Compound; System; Functional; Net spin on all the Mo atoms [electrons]; Net spin on all the O atoms [electrons]; Net spin on all the Zr atoms [electrons]
m-ZrO₂; molybdenum substituting for zirconium, charge -1, spin 3/2, about C1 symmetry; r²SCAN on HSE06 geometries; 2.38; 0.50; 0.11